Calculated properties

[r²SCAN] Mg14CdZnO16 in P4/mmm: bulk modulus B0 = 166 GPa